Crystal & Symmetry & Theory & Mean free path of electrons at 300 K in r2SCAN, with any correction for spin-orbit coupling [nm] & Phonon-limited resistivity at 300 K [μΩ cm] \\
\hline
Zr$_{2}$CO & R-3m & phonons alone in r²SCAN, at 300 K & 7.6 & 16.91 \\